First-principles data

HSE06+D3(BJ) run on C₂H₈N₄O₃ (P2₁/c, monoclinic), at 1 GPa finished: effective mass of electrons = 2.91 m0
LDA run on Na3AlF6 (I4/mmm), at 10 GPa finished: effective mass of electrons = 0.59 m0